compound & space group & system & experiment & theory & remark & result \\
\hline
hexagonal TaNbN$_2$ & P$\bar{6}$m2 & at p = 6 GPa & - & r²SCAN & - & average DOS within approximately ±0.2 eV of the Fermi level 0.047 states/eV per atom \\
orthorhombic MgZn$_3$O$_4$ & Pmm2 & (001) in-plane biaxial strain of -0.75% & - & GGA-PBE & without LO-TO splitting & highest Γ-point phonon frequency 536 cm-1 \\
rhombohedral BiCrO$_3$ & R32 & - & - & GGA-PBE & doubtful: it includes the strain energy of another functional's geometry & E$_f$ -1.32 eV atom⁻¹ \\
SiC & Amm2 & +2% biaxial strain in the (001) plane & unstrained SiC (2H, P63mc): band gap 3.33 eV (indirect) & GLLB-SC & - & calculated energy band gap 0.75 eV \\
orthorhombic LiPd$_2$CrO$_4$ & Pmmn & - & - & PBE+U & - & cell volume per atom 12.8 Å³/atom \\
Sr2ZrTiO6 & Fm-3m & -3% uniaxial strain along [001], other dimensions held & - & r²SCAN & - & strain energy per atom 14.62 meV per atom; axial stress under uniaxial loading (tensile positive) -12.17 GPa \\
hexagonal TaNbCo$_4$ & P$\bar{6}$m2 & ferromagnetic & - & LAK & - & net magnetic moment μ 1.36 Bohr magnetons per atom \\
orthorhombic Ta$_2$VN$_3$ & Pmn2$_1$ & - & - & GGA-PBE & - & cell volume per atom 10.3 Å³/atom \\